DFT results

formula, symmetry, method, remark, "hole mobility at 300 K (in the strained plane, on average) [cm²/(V s)]", hole mobility at 300 K (normal to the strained plane) [cm²/(V s)]
GeC, "R-3m, rhombohedral", PBEsol on HSE06 bands + SOC, doubtful, 449.5, 787.3